Simulation summary

PBEsol+D3 gives BaInP (barium indium phosphide) (P3m1) a calculated minimum direct band gap of 0.895 eV.
GW (G0W0 from PBEsol) gives In1 S6 Sb2 Sc1 (R3m) (+3% biaxial strain in the (0001) plane, other dimensions held) a calculated minimum direct band gap of 1.172 eV.
r2SCAN+SOC gives AlIn3NP3 (Cm) (+3.6% shear strain between [100] and [010]) (remark: doubtful: the gap is so narrow that the bands may be crossed or inverted) a calculated minimum direct band gap of 0.097 eV.
PBEsol gives ScAlN2 (scandium aluminum nitride) (P-4m2) (at 6 GPa) a calculated minimum direct band gap of 2.850 eV.
BEEF-vdW predicts that CdZn3Te4 (cadmium zinc telluride) (R3m) has a calculated minimum direct band gap of 0.674 eV.
LDA gives Al2 As1 B1 P2 (I-4m2) a calculated minimum direct band gap of 0.642 eV.
HSE06 predicts that ScPtAs (scandium platinum arsenide) (F-43m) has a calculated minimum direct band gap of 0.151 eV.
HSE06 gives LuNbO4 (P21/c) a calculated minimum direct band gap of 3.564 eV.
LDA predicts that Br1 Ca2 P1 (R-3m) (on the lattice of Ca2PI) has a calculated minimum direct band gap of 1.744 eV.
vdW-DF gives LiCuGa2Se4 (I-4) (+1.5% uniaxial strain along [110]) a calculated minimum direct band gap of 0.592 eV.
SCAN gives LiNbOsPb (F-43m) a calculated minimum direct band gap of 1.568 eV.
PBEsol gives K2PdSe2 (potassium palladium selenide) (Cmc21) a calculated minimum direct band gap of 1.287 eV.